The Va$_{Ba}$[0] defect in Ba$_{4}$ScBi$_{3}$O$_{12}$ (Im$\bar{3}$m) (40-atom cell) was studied in DFT-HSE06 (remark: doubtful: the cell's symmetry or starting geometry may have kept it from a lower structure), where its density of states within about 0.4 eV of the Fermi level equals 0.103 states/eV per atom.
Within DFT-PBEsol, the Ga$_{Sn}$ defect (next to 6 Ag and 6 Sn) in Au$_{2}$Ag$_{7}$Sn$_{3}$ (Amm2) (1 in 9) is found to have a density of states within about 0.4 eV of the Fermi level of 0.298 states/eV per atom.